Simulation summary

Task: estimate the TASK result for Ir4Bi3SbSe4 (R3).
Answer: median photon energy hν for optical transitions 3.425 eV

Task: estimate the HSE06+D3 result for AgGaP2Se5S (P1).
Answer: median photon energy hν for optical transitions 5.929 eV and energy of mixing ΔE_mix (reference states: AgGaP2S6 and AgGaP2Se6, both in space group C2) 2.153 meV per atom

Q: What does evGW@r2SCAN give for BeGeP2 (Fdd2)?
A: The median photon energy hν for optical transitions is 5.387 eV.

Task: estimate the HSE06 result for Ba3P2S8 (P-3m1).
Answer: median photon energy hν for optical transitions 7.794 eV

Task: estimate the LAK result for CsHg2TlTe4 (I222).
Answer: median photon energy hν for optical transitions 3.378 eV

Q: What does PBEsol give for a substitutional S impurity at the O site (site 1 of 2) in YGe2TaO8 (I-4m2) (3.12% S)?
A: The median photon energy hν for optical transitions is 7.777 eV.

Q: What does HSE06 give for In3GaSc2P6 (C222)?
A: The median photon energy hν for optical transitions is 4.718 eV.

Q: What does HSE06 give for Sn2ZnO3 (Pmn21)?
A: The median photon energy hν for optical transitions is 5.050 eV.

Q: What does r2SCAN give for CaPbMoO5 (Imm2)?
A: The median photon energy hν for optical transitions is 6.860 eV.

Task: estimate the HSE06 result for CuAu-ordered CuInS2.
Answer: median photon energy hν for optical transitions 5.951 eV

Task: estimate the M06-2X result for Hg2MgBe2Se3Te2 (Cm).
Answer: median photon energy hν for optical transitions 8.110 eV

Q: What does HSE06 give for InSb2O4Br (P4/mmm)?
A: The median photon energy hν for optical transitions is 6.573 eV.

Q: What does evGW0@r2SCAN give for La2Bi2O4I3Br (I4mm)?
A: The median photon energy hν for optical transitions is 7.503 eV.

Q: What does PBEsol give for BeHgPb2S4 (P-42m)?
A: The median photon energy hν for optical transitions is 3.764 eV.

Task: estimate the PBEsol result for SrSnO3 (Imma).
Answer: median photon energy hν for optical transitions 8.291 eV

Q: What does r2SCAN give for Ga3NP2 (I-4m2)?
A: The median photon energy hν for optical transitions is 5.237 eV.

Q: What does r2SCAN give for ZrMoWO8 (Cc)?
A: The median photon energy hν for optical transitions is 7.251 eV and the energy of mixing ΔE_mix (reference states: ZrMo2O8 and ZrW2O8, both in space group C2/c) is 1.184 meV per atom.

Q: What does SCAN give for RbMgBO3 (P2_13)?
A: The median photon energy hν for optical transitions is 13.34 eV.

Q: What does HSE06 give for CsKTeCl4I2 (I-4m2)?
A: The median photon energy hν for optical transitions is 5.488 eV.

Q: What does HSE06+D3(BJ) give for AgNCO (P2_1/m)?
A: The median photon energy hν for optical transitions is 6.679 eV.

Task: estimate the r2SCAN result for AgCu2AsS4 (Pmn2_1) (remark: doubtful: two programs disagree under PBEsol).
Answer: median photon energy hν for optical transitions 3.480 eV

Task: estimate the PBEsol result for LaAgSeSO8 (P3m1).
Answer: median photon energy hν for optical transitions 8.910 eV

Task: estimate the HSE06 result for triclinic CaGe2O5.
Answer: median photon energy hν for optical transitions 11.67 eV

Q: What does r2SCAN give for Si2N2O (Cmc21)?
A: The median photon energy hν for optical transitions is 11.68 eV.